[r2SCAN+rVV10] bare Al(111), F atom (bonded to Al of the surface; one of 2 alike) of reacted hexafluorobutadiene (split into 2 × F (on Al) and C4F4 (on Al)), coverage 0.91 per nm² (remark: other products may be lower): adsorbate–substrate bond distance d(F–Al) = 1.67 angstrom, height z (z = 0 at the top heavy atom of the adsorbate-free surface) = 2.1 angstrom
[r2SCAN+rVV10] pristine am-Al2O3 surface, F atom (bonded to Al of the surface) of reacted CF2 (split into CF (on Al and O) and F (on Al)), adsorption density 0.90 nm⁻² (remark: one small patch, and a learned potential made the glass; other products may be lower): adsorbate–substrate bond distance d(F–Al) = 1.66 angstrom, height z (z = 0 at the top heavy atom of the adsorbate-free surface) = 1.4 angstrom